Computed values

When a Ga atom (bonded to 4 O at 1.81 to 1.89 Å) in amorphous In-Ga-Zn oxide (In:Ga:Zn = 2:1:3) (defect-free, quenched sample 6) is calculated with LAK on r2SCAN geometries (remark: such values missed their lab check; a learned potential made the glass), the ⁷¹Ga quadrupolar coupling constant C_Q is 15.5 MHz. When a Ga atom (bonded to 5 O; 3.10 Å from the defect) at interstitial H (charge +1; as a hydroxyl; nearest metals Ga at 2.6 Å, Ga at 2.6 Å, Ga at 2.7 Å, Ga at 3.1 Å and In at 3.3 Å) in amorphous In-Ga oxide (In:Ga = 1:2) is calculated with HSE06 on r2SCAN geometries (remark: such values missed their lab check; a learned potential made the glass; includes a lasting rearrangement of the glass), the ⁷¹Ga quadrupolar coupling constant C_Q is -12.0 MHz. We ran LAK on r2SCAN geometries on a Ga atom (bonded to 4 O; 3.55 Å from the defect) at an O vacancy (charge 0; the missing O was bonded to 1 In and 2 Ga; nearest metals Ga at 1.3 Å, In at 1.9 Å, Ga at 2.0 Å, Zn at 3.3 Å and Ga at 3.4 Å) in a-In–Ga–Zn–O with cation ratio In:Ga:Zn = 1:4:1 (remark: such values missed their lab check; a learned potential made the glass) and found that its ⁷¹Ga quadrupolar coupling constant C_Q is -16.9 MHz. We ran r2SCAN with semicore states on a Ga atom (bonded to 4 O at 1.82 to 1.88 Å) (the lower in coupling of 2 such) in a-InGaZnO4 cooled at a rate of 3 × 10¹² K/s (melt-quench model no. 6, without defects) (remark: such values missed their lab check; a learned potential made the glass; the sign means little, as η is near 1) and found that its ⁷¹Ga quadrupolar coupling constant C_Q is 11.4 MHz. When a Ga atom (bonded to 4 O; to 5 O without the defect; 2.78 Å from the defect) at interstitial H (charge -1; as a hydroxyl; nearest metals Ga at 2.6 Å, In at 2.7 Å, Ga at 2.8 Å, Ga at 2.9 Å and Ga at 3.2 Å) in non-crystalline In-Ga oxide of metal composition In:Ga = 1:5 is calculated with r²SCAN (remark: such values missed their lab check; a learned potential made the glass; metals trap two of the electrons, and in HSE06 such forms are almost never as stable as charge +1; includes a lasting rearrangement of the glass), the ⁷¹Ga quadrupolar coupling constant C_Q is 26.2 MHz and the electric field gradient asymmetry parameter is 0.19. We ran r²SCAN on a Ga atom (bonded to 5 O; 3.65 Å from the defect) at an O vacancy holding one H (charge +1; as H on metal; the missing O was bonded to 3 Ga; nearest metals Ga at 1.6 Å, Ga at 1.9 Å, Ga at 2.3 Å, Ga at 3.2 Å and Ga at 3.6 Å) in non-crystalline Ga-Zn oxide of metal composition Ga:Zn = 5:1 (remark: such values missed their lab check; a learned potential made the glass; includes a lasting rearrangement of the glass) and found that its ⁷¹Ga quadrupolar coupling constant C_Q is -22.4 MHz and its electric field gradient asymmetry parameter is 0.60. We ran r²SCAN on a Ga atom (bonded to 4 O; 3.08 Å from the defect) at an O vacancy (charge +2; the missing O was bonded to 1 Ga and 3 Zn; nearest metals Zn at 2.3 Å, Zn at 2.4 Å, Zn at 2.5 Å, Ga at 3.1 Å and Zn at 3.4 Å) in non-crystalline Ga-Zn oxide of metal composition Ga:Zn = 1:5 (remark: such values missed their lab check; a learned potential made the glass; includes a lasting rearrangement of the glass) and found that its ⁷¹Ga quadrupolar coupling constant C_Q is 23.5 MHz and its electric field gradient asymmetry parameter is 0.21. We ran HSE06 on r2SCAN geometries on a Ga atom (bonded to 5 O; 3.98 Å from the defect) at an O vacancy holding one H (charge +1; as H on metal; the missing O was bonded to 2 In, 1 Ga and 1 Zn; nearest metals Ga at 1.8 Å, Zn at 2.1 Å, In at 2.2 Å, In at 2.5 Å and In at 3.4 Å) in a-In–Ga–Zn–O with cation ratio In:Ga:Zn = 3:2:1 (remark: such values missed their lab check; a learned potential made the glass) and found that its ⁷¹Ga quadrupolar coupling constant C_Q is -14.1 MHz. We ran r²SCAN on a Ga atom (bonded to 4 O; 3.70 Å from the defect) at an O vacancy with one H 4.8 Å away (charge -1; as H on metal; the missing O was bonded to 1 In and 2 Zn; the metals nearest to the vacant site are In at 1.4 Å, Zn at 2.0 Å, Zn at 2.5 Å, Zn at 3.1 Å and Zn at 3.3 Å) in a-In–Ga–Zn–O with cation ratio In:Ga:Zn = 1:1:2 (remark: such values missed their lab check; a learned potential made the glass; metals trap two of the electrons, and in HSE06 such forms are almost never as stable as charge +1) and found that its ⁷¹Ga quadrupolar coupling constant C_Q is 31.6 MHz and its electric field gradient asymmetry parameter is 0.51. We ran LAK on r2SCAN geometries on a Ga atom (bonded to 4 O; to 5 O without the defect; 3.37 Å from the defect) at an O vacancy holding two H (charge 0; as two H on metals; the missing O was bonded to 3 Ga; nearest metals Ga at 1.9 Å, Ga at 2.2 Å, Ga at 2.6 Å, Ga at 2.7 Å and Ga at 2.9 Å) in glassy Ga2O3 (remark: such values missed their lab check; a learned potential made the glass) and found that its ⁷¹Ga quadrupolar coupling constant C_Q is 14.9 MHz. We ran LAK on r2SCAN geometries on a Ga atom (bonded to 4 O at 1.81 to 1.93 Å) in a-In–Ga–Zn–O with cation ratio In:Ga:Zn = 2:1:1 (melt-quench model no. 8, without defects) (remark: such values missed their lab check; a learned potential made the glass) and found that its ⁷¹Ga quadrupolar coupling constant C_Q is 18.0 MHz. We ran r2SCAN with semicore states on a Ga atom (bonded to 5 O at 1.86 to 1.96 Å) in a-In–Ga–Zn–O with cation ratio In:Ga:Zn = 1:2:1 (melt-quench model no. 5, without defects) (remark: such values missed their lab check; a learned potential made the glass) and found that its ⁷¹Ga quadrupolar coupling constant C_Q is 8.8 MHz. We ran HSE06 on r2SCAN geometries on a Ga atom (with a share of the trapped electrons; neighbours O at 1.92, 1.92 and 1.98 Å; nearest metal Zn at 2.62 Å; 3.78 Å from the defect) at an O vacancy holding one H (charge -1; as H on metal; the missing O was bonded to 4 Zn; nearest metals Zn at 1.7 Å, Zn at 2.0 Å, Zn at 2.3 Å, Zn at 2.7 Å and Zn at 3.3 Å) in non-crystalline Ga-Zn oxide of metal composition Ga:Zn = 1:2 (remark: such values missed their lab check; a learned potential made the glass; it may ionize in a larger cell; metals trap two of the electrons, and in HSE06 such forms are almost never as stable as charge +1; includes a lasting rearrangement of the glass) and found that its ⁷¹Ga quadrupolar coupling constant C_Q is -23.3 MHz and its electric field gradient asymmetry parameter is 0.61. We ran HSE06 on r2SCAN geometries on a Ga atom (with a share of the trapped electrons; neighbours O at 1.88, 1.89 and 1.93 Å; nearest metal Ga at 2.56 Å; 1.65 Å from the defect) at an O vacancy (charge 0; the missing O was bonded to 2 Ga and 1 Zn; nearest metals Ga at 1.4 Å, Ga at 1.6 Å, Zn at 2.4 Å, Ga at 3.1 Å and Ga at 3.3 Å) in non-crystalline Ga-Zn oxide of metal composition Ga:Zn = 2:1 (remark: such values missed their lab check; a learned potential made the glass) and found that its ⁷¹Ga quadrupolar coupling constant C_Q is 14.0 MHz and its electric field gradient asymmetry parameter is 0.55. When a Ga atom (bonded to 4 O; 3.89 Å from the defect) at interstitial H (charge +1; as a hydroxyl; nearest metals Zn at 2.5 Å, Ga at 2.6 Å, In at 2.6 Å, In at 2.7 Å and In at 2.7 Å) in amorphous In-Ga-Zn oxide (In:Ga:Zn = 2:3:1) is calculated with HSE06 on r2SCAN geometries (remark: such values missed their lab check; a learned potential made the glass; the sign means little, as η is near 1), the ⁷¹Ga quadrupolar coupling constant C_Q is 18.5 MHz. When a Ga atom (bonded to 4 O; 3.27 Å from the defect) at an O vacancy holding one H (charge -1; as H on metal; the missing O was bonded to 4 In; nearest metals In at 2.0 Å, In at 2.2 Å, In at 2.4 Å, In at 2.6 Å and Ga at 3.4 Å) in non-crystalline In-Ga oxide of metal composition In:Ga = 2:1 is calculated with HSE06 on r2SCAN geometries (remark: such values missed their lab check; a learned potential made the glass; it may ionize in a larger cell; metals trap two of the electrons, and in HSE06 such forms are almost never as stable as charge +1; includes a lasting rearrangement of the glass), the ⁷¹Ga quadrupolar coupling constant C_Q is 22.9 MHz. We ran r²SCAN on a Ga atom (bonded to 5 O; 3.85 Å from the defect) at interstitial H (charge -1; as H on metal; nearest metals Zn at 1.6 Å, Zn at 1.7 Å, Ga at 3.2 Å, Ga at 3.2 Å and Ga at 3.5 Å) in amorphous Ga-Zn oxide (Ga:Zn = 1:1) (remark: such values missed their lab check; a learned potential made the glass; usually not the lowest form at this charge; includes a lasting rearrangement of the glass) and found that its ⁷¹Ga quadrupolar coupling constant C_Q is 10.5 MHz and its electric field gradient asymmetry parameter is 0.57. We ran HSE06 on r2SCAN geometries on a Ga atom (bonded to 4 O; 3.42 Å from the defect) at an O vacancy holding one H (charge +1; as H on metal; the missing O was bonded to 1 Ga and 3 Zn; nearest metals Ga at 1.8 Å, Zn at 2.0 Å, Zn at 2.3 Å, Zn at 2.8 Å and Ga at 3.4 Å) in a-In–Ga–Zn–O with cation ratio In:Ga:Zn = 1:3:6 (remark: such values missed their lab check; a learned potential made the glass; the sign means little, as η is near 1) and found that its ⁷¹Ga quadrupolar coupling constant C_Q is -7.8 MHz. When a Ga atom (bonded to 4 O; 3.14 Å from the defect) at interstitial H (charge -1; as H on metal; nearest metals In at 1.8 Å, Ga at 2.2 Å, Zn at 2.6 Å, Zn at 2.7 Å and Ga at 2.9 Å) in a-In–Ga–Zn–O with cation ratio In:Ga:Zn = 5:1:6 is calculated with LAK on r2SCAN geometries (remark: such values missed their lab check; a learned potential made the glass; usually not the lowest form at this charge; the sign means little, as η is near 1), the ⁷¹Ga quadrupolar coupling constant C_Q is 22.8 MHz. We ran r2SCAN with semicore states on a Ga atom (bonded to 4 O at 1.79 to 1.92 Å) in a-In–Ga–Zn–O with cation ratio In:Ga:Zn = 4:1:1 (melt-quench model no. 6, without defects) (remark: such values missed their lab check; a learned potential made the glass; the sign means little, as η is near 1) and found that its ⁷¹Ga quadrupolar coupling constant C_Q is 21.0 MHz. We ran r²SCAN on a Ga atom (bonded to 4 O; 3.57 Å from the defect) at an O vacancy holding one H (charge -1; as H on metal; the missing O was bonded to 1 In and 3 Zn; nearest metals Zn at 1.7 Å, Zn at 1.9 Å, In at 2.0 Å, Zn at 2.1 Å and Zn at 3.3 Å) in a-In–Ga–Zn–O with cation ratio In:Ga:Zn = 3:1:2 (remark: such values missed their lab check; a learned potential made the glass; it may ionize in a larger cell; metals trap two of the electrons, and in HSE06 such forms are almost never as stable as charge +1) and found that its ⁷¹Ga quadrupolar coupling constant C_Q is 15.5 MHz and its electric field gradient asymmetry parameter is 0.44.